Computed values

We ran DFT (r2SCAN) on ZnCdHg₃STe₄ (Cm) and found that its maximum phonon frequency at Γ (simulation cell) is 258.6 cm⁻¹ and its ΔH_mix relative to Cd₂Hg₃STe₄ (Cm) and Zn₂Hg₃STe₄ (Cm) is 2.452 meV per atom.
We ran r2SCAN+D3(BJ) on HfTeS4 (C2/m) and found that its maximum phonon frequency at Γ (simulation cell) is 326.1 cm⁻¹.
We ran rev-vdW-DF2 on Cs₂Pt₃Se₄ (Fmmm) and found that its maximum phonon frequency at Γ (simulation cell) is 227.6 cm⁻¹.
When LiCuGa₂S₄ (I-4) is calculated with DFT-PBEsol, the maximum phonon frequency at Γ (simulation cell) is 412.6 cm⁻¹.
When HfRuFeSi (Imm2) is calculated with DFT-PBEsol, the maximum phonon frequency at Γ (simulation cell) is 318.3 cm⁻¹.
We ran vdW-DF3-opt1 on LiAg₂Al₃Te₆ (P31m) and found that its maximum phonon frequency at Γ (simulation cell) is 335.2 cm⁻¹ and its ΔH_mix relative to AgAlTe₂ (P3m1) and LiAlTe₂ (P3m1) is -1.11 meV per atom.
When PbSeS (Pmn2₁) is calculated with DFT-PBEsol, the maximum phonon frequency at Γ (simulation cell) is 374.4 cm⁻¹.
When Mn3HgTe4 (P1) (-3% uniaxial strain along [010]) is calculated with DFT-PBEsol, the maximum phonon frequency at Γ (simulation cell) is 207.4 cm⁻¹, the largest atomic spin magnetic moment is 4.171 μ_B, the energy difference ΔE with respect to the unstrained lattice is 3.736 meV per atom and the longitudinal stress in uniaxial tension (+) or compression (−) is -1.284 GPa.
When Pb₃SnSe₂S₂ (C2/m) is calculated with DFT (LDA), the maximum phonon frequency at Γ (simulation cell) is 205.4 cm⁻¹, the ΔH_mix relative to Pb₃SnS₄ (C2/m) and Pb₃SnSe₄ (C2/m) is 6.549 meV per atom, the shear modulus (VRH average) is 35.37 GPa, the VRH-averaged elastic modulus E is 89.08 GPa, the Poisson's ratio (Hill) is 0.259 and the longitudinal wave speed cL in a polycrystal is 3.717 km s⁻¹.
We ran DFT (r2SCAN) on BaCaZnBiAs (Cmc21) and found that its maximum phonon frequency at Γ (simulation cell) is 212.9 cm⁻¹.
When MgHg₂ZnTe₂S₂ (Fmm2) is calculated with hybrid DFT (HSE06), the maximum phonon frequency at Γ (simulation cell) is 300.4 cm⁻¹ and the ΔH_mix relative to MgHg₂ZnS₄ (I-42m) and MgHg₂ZnTe₄ (I-42m) is 45.14 meV per atom.
When ScNbO4 (I41/a) is calculated with MACE-MPA-0 (machine-learned potential), the maximum phonon frequency at Γ (simulation cell) is 757.7 cm⁻¹.
We ran DFT (r2SCAN) on InGa₃Sb₄ (Pmm2) and found that its maximum phonon frequency at Γ (simulation cell) is 218.6 cm⁻¹.
We ran DFT (r2SCAN) on CuAlGaS3Br (Cm) and found that its maximum phonon frequency at Γ (simulation cell) is 455.5 cm⁻¹ and its ΔH_mix relative to CuGa₂S₃Br (Cm) and CuAl₂S₃Br (Cm) is -3.443 meV per atom.
When KNa₂Au₃SbAs (R3m) is calculated with DFT (LDA), the maximum phonon frequency at Γ (simulation cell) is 243.8 cm⁻¹.
We ran DFT (r2SCAN) on Ca2Ga2O5 (Fmmm) and found that its maximum phonon frequency at Γ (simulation cell) is 743.2 cm⁻¹.